We ran r2SCAN+rVV10 on a single W adatom on Ir(111) under 3% of biaxial tension (remark: the program warned about an electronic state) and found that its nearest Ir neighbor distance at the minimum-energy binding site is 2.34 Å, its elevation above the unadsorbed surface's outermost atom at the energetically lowest site is 1.55 Å, its Bader charge at the most stable site is 0.90 e, its absolute Hirshfeld spin moment of the adatom at its most stable site is 0.00 μ_B and its energy of the hcp hollow relative to the fcc hollow is -0.183 eV.